Formula, Space group, Method, Result
SnIrHfLi, F-43m, r²SCAN, density 11.90 g/cm³; energy above competing phases 385 meV/atom; cohesive energy 5.01 eV/atom; states at Fermi level 0.46 per eV per atom
CuBa3O5, I4/mcm, r²SCAN, density 5.99 g/cm³; cohesive energy 4.77 eV/atom; states at Fermi level 0.32 per eV per atom
Fe2BaN2, I4/mmm, r²SCAN, density 6.69 g/cm³; energy above competing phases 115 meV/atom; cohesive energy 4.53 eV/atom; states at Fermi level 0.18 per eV per atom
FeCrB2O6, P2_1/c, r2SCAN+U, density 4.24 g/cm³; energy above competing phases 1 meV/atom